DFT results

Within HSE06+SOC, hole carriers in Bi2Sn5S8 [P-3m1] is found to have an absolute Seebeck coefficient S(T = 900 K) at doping level N = 1e+18 cm⁻³ of 67 uV/K, an absolute Seebeck coefficient S(T = 900 K) at doping level N = 1e+19 cm⁻³ of 73 uV/K, an absolute Seebeck coefficient S(T = 900 K) at doping level N = 1e+20 cm⁻³ of 107 uV/K and an absolute Seebeck coefficient S(T = 900 K) at doping level N = 1e+21 cm⁻³ of 54 uV/K.